First-principles data

We ran DFT (PBEsol) on polar orthorhombic (Pca21) HfO2 with Te on 12.5% of the cation sites (stress-free, one quasi-random Hf28Te4O64 cell, single domain, axis 1 the long one and 3 along the polarization as counted from fluorite) (remark: not checked against measurements) and found that its piezoelectric constant e31 is -1.58 C/m², its piezoelectric constant e32 is -1.17 C/m², its piezoelectric constant e15 is -0.38 C/m² and its piezoelectric constant e24 is 0.56 C/m².

When AlN (wurtzite), Mg content 25% and Ta content 12.5% of cation sites ((0001) film at +3% biaxial strain, one quasi-random Al30Mg12Ta6N48 cell, single domain) is calculated with r2SCAN meta-GGA (remark: not checked against measurements), the piezoelectric constant e31 is -0.39 C/m², the piezoelectric constant e15 is -0.05 C/m² and the piezoelectric constant e31,f of a clamped film is -2.91 C/m².

When polar orthorhombic (Pca21) Hf0.5Zr0.5O2 with In on 12.5% of the cation sites and compensating vacancies on 3.12% of the O sites (stress-free, one quasi-random Hf14Zr14In4O62 cell, single domain, axis 1 the long one and 3 along the polarization as counted from fluorite) is calculated with DFT-LDA (remark: not checked against measurements; the polar phase is strongly distorted), the piezoelectric constant e31 is 0.43 C/m², the piezoelectric constant e32 is -1.13 C/m², the piezoelectric constant e15 is 0.45 C/m² and the piezoelectric constant e24 is 1.16 C/m².

When GaN (wurtzite), Li content 12.5% and Ta content 12.5% of cation sites (stress-free, one quasi-random Ga36Li6Ta6N48 cell, single domain) is calculated with DFT (PBEsol) (remark: not checked against measurements; the gap is narrow, which makes responses unsure), the piezoelectric constant e31 is -0.57 C/m², the piezoelectric constant e15 is -0.21 C/m² and the piezoelectric constant e31,f of a clamped film is -0.45 C/m².

We ran DFT (PBEsol) on Pca2₁ Hf0.5Zr0.5O2 with 12.5% Sc on cation sites, compensated by vacancies on 3.12% of O sites ((111) film at 0% biaxial strain, one quasi-random Hf14Zr14Sc4O62 cell, single domain, axis 1 the long one and 3 along the polarization as counted from fluorite) (remark: not checked against measurements) and found that its piezoelectric constant e31 is 0.71 C/m², its piezoelectric constant e32 is -1.24 C/m², its piezoelectric constant e15 is 0.08 C/m² and its piezoelectric constant e24 is 0.84 C/m².

When Pca2₁ ZrO2 with 3.12% Ca on cation sites, compensated by vacancies on 1.56% of O sites ((001) film at -3% biaxial strain, one quasi-random Zr31CaO63 cell, single domain, axis 1 the long one and 3 along the polarization as counted from fluorite) is calculated with r2SCAN meta-GGA (remark: not checked against measurements), the piezoelectric constant e31 is -0.30 C/m², the piezoelectric constant e32 is -2.12 C/m², the piezoelectric constant e15 is 0.04 C/m² and the piezoelectric constant e24 is 0.86 C/m².

When Gd,Si-codoped polar orthorhombic (Pca2_1) ZrO2 with Gd on 12.5% and Si on 6.25% of the cation sites and compensating vacancies on 3.12% of the O sites (stress-free, one quasi-random Zr26Gd4Si2O62 cell, single domain, axis 1 the long one and 3 along the polarization as counted from fluorite) is calculated with DFT (PBEsol) (remark: not checked against measurements; the polar phase is strongly distorted), the piezoelectric constant e31 is 1.67 C/m², the piezoelectric constant e32 is -0.53 C/m², the piezoelectric constant e15 is 0.16 C/m² and the piezoelectric constant e24 is 0.96 C/m².

We ran DFT (PBEsol) on polar orthorhombic (Pca21) Hf0.5Zr0.5O2 with La on 6.25% of the cation sites and compensating vacancies on 1.56% of the O sites ((001) film at -3% biaxial strain, one quasi-random Hf15Zr15La2O63 cell, single domain, axis 1 the long one and 3 along the polarization as counted from fluorite) (remark: not checked against measurements) and found that its piezoelectric constant e31 is -0.46 C/m², its piezoelectric constant e32 is -1.57 C/m², its piezoelectric constant e15 is 0.05 C/m² and its piezoelectric constant e24 is 0.81 C/m².